PBE gives TiWCu2 (space group Pmm2) (on the lattice of TiTaCu2) a density of electronic states g(E) within roughly 0.2 eV on either side of the Fermi level of 0.849 states/eV per atom and an avg. Fermi velocity v$_{F}$ of 3.553 10⁵ m/s. LDA predicts that GeSi$_{2}$C$_{2}$Sn (space group P3m1) has a density of electronic states g(E) within roughly 0.2 eV on either side of the Fermi level of 0.323 states/eV per atom. MS2 predicts that SnNaO$_{3}$ (space group P4mm) (remark: doubtful: the average over energy may be far from the value at the Fermi level itself, and can even change the other way) has a density of electronic states g(E) within roughly 0.2 eV on either side of the Fermi level of 0.941 states/eV per atom. r²SCAN predicts that PtNiCo2 (space group P4mm) has a density of electronic states g(E) within roughly 0.2 eV on either side of the Fermi level of 0.809 states/eV per atom, an avg. Fermi velocity v$_{F}$ of 3.206 10⁵ m/s, a spin polarisation near the Fermi level of -69.08 % and a maximum local spin moment of 2.050 μ_B. PBEsol predicts that InAsAl$_{2}$N$_{4}$ (space group P-42m) has a density of electronic states g(E) within roughly 0.2 eV on either side of the Fermi level of 0.136 states/eV per atom. LDA predicts that ScBN$_{2}$ (space group R-3m) (remark: doubtful) has a density of electronic states g(E) within roughly 0.2 eV on either side of the Fermi level of 0.189 states/eV per atom. r²SCAN gives IrCu3 (space group Cmmm) a density of electronic states g(E) within roughly 0.2 eV on either side of the Fermi level of 0.532 states/eV per atom and an avg. Fermi velocity v$_{F}$ of 5.402 10⁵ m/s. r²SCAN gives PtHfGe$_{2}$ (space group Pmn2$_{1}$) (+1% biaxial strain in the (001) plane) a density of electronic states g(E) within roughly 0.2 eV on either side of the Fermi level of 0.350 states/eV per atom, an E$_{strain}$ of 1.955 meV/atom and an average in-plane stress (σ$_{xx}$ + σ$_{yy}$)/2 (tensile > 0) of 1.827 GPa. r²SCAN gives HfTi$_{2}$CN$_{2}$ (space group Imm2) (+1% uniaxial strain along [100]) a density of electronic states g(E) within roughly 0.2 eV on either side of the Fermi level of 0.354 states/eV per atom. PBE predicts that Pb2Si3Ge5 (space group R3m) (on the lattice of Sn2Si3Ge5) has a density of electronic states g(E) within roughly 0.2 eV on either side of the Fermi level of 0.138 states/eV per atom. PBEsol gives NiPtFe (space group P3m1) a density of electronic states g(E) within roughly 0.2 eV on either side of the Fermi level of 0.872 states/eV per atom, an avg. Fermi velocity v$_{F}$ of 3.979 10⁵ m/s, a spin polarisation near the Fermi level of -57.97 % and a maximum local spin moment of 2.771 μ_B. vdW-DF-cx predicts that ZrWGa6 (space group C2/m) (-1% biaxial strain in the (010) plane) has a density of electronic states g(E) within roughly 0.2 eV on either side of the Fermi level of 0.381 states/eV per atom. LDA (VWN) gives kappa-Fe3AlC (space group Pm-3m) (+1.5% uniaxial strain along [001]) a density of electronic states g(E) within roughly 0.2 eV on either side of the Fermi level of 1.192 states/eV per atom, a spin polarisation near the Fermi level of -42.38 % and a maximum local spin moment of 0.535 μ_B. PBEsol+D3(BJ) gives ordered In$_{0.5}$Ga$_{0.5}$ (space group Aem2) (-1.2% uniaxial strain along [001]) a density of electronic states g(E) within roughly 0.2 eV on either side of the Fermi level of 0.239 states/eV per atom. PBEsol gives hcp Tc (space group P63/mmc) (+1.2% uniaxial strain along [1-100]) a density of electronic states g(E) within roughly 0.2 eV on either side of the Fermi level of 0.989 states/eV per atom, an avg. Fermi velocity v$_{F}$ of 5.062 10⁵ m/s, an E$_{strain}$ of 2.066 meV/atom and an applied uniaxial stress (σ > 0 for tension) of 4.350 GPa. PW91 predicts that TaWSi$_{2}$ (space group P-6m2) has a density of electronic states g(E) within roughly 0.2 eV on either side of the Fermi level of 0.508 states/eV per atom and an avg. Fermi velocity v$_{F}$ of 4.578 10⁵ m/s. PW91 gives In$_{2}$Na (space group I4/mmm) a density of electronic states g(E) within roughly 0.2 eV on either side of the Fermi level of 0.329 states/eV per atom and an avg. Fermi velocity v$_{F}$ of 9.151 10⁵ m/s. r²SCAN gives TaWGeSi$_{3}$ (space group Cm) a density of electronic states g(E) within roughly 0.2 eV on either side of the Fermi level of 0.221 states/eV per atom. PBE predicts that SiC (space group Pmm2) (-1.2% biaxial strain in the (010) plane) has a density of electronic states g(E) within roughly 0.2 eV on either side of the Fermi level of 0.150 states/eV per atom and an average in-plane stress (σ$_{xx}$ + σ$_{yy}$)/2 (tensile > 0) of -4.928 GPa. PBE predicts that PdPt$_{2}$IrSi$_{4}$ (space group Pm) has a density of electronic states g(E) within roughly 0.2 eV on either side of the Fermi level of 0.247 states/eV per atom. WC gives NiFe$_{7}$ (space group C2/m) a density of electronic states g(E) within roughly 0.2 eV on either side of the Fermi level of 1.083 states/eV per atom, a spin polarisation near the Fermi level of 11.01 % and a maximum local spin moment of 2.115 μ_B. rVV10 predicts that NbTiN$_{2}$ (space group P4/mmm) (on the lattice of HfNbN2) has a density of electronic states g(E) within roughly 0.2 eV on either side of the Fermi level of 0.577 states/eV per atom and an avg. Fermi velocity v$_{F}$ of 6.533 10⁵ m/s. LDA predicts that TaSSe (space group P3m1) (on the lattice of HfSSe) has a density of electronic states g(E) within roughly 0.2 eV on either side of the Fermi level of 0.782 states/eV per atom and an avg. Fermi velocity v$_{F}$ of 3.707 10⁵ m/s. revPBE gives Mn (space group Fm-3m) (remark: doubtful) a density of electronic states g(E) within roughly 0.2 eV on either side of the Fermi level of 1.496 states/eV per atom and an avg. Fermi velocity v$_{F}$ of 3.955 10⁵ m/s.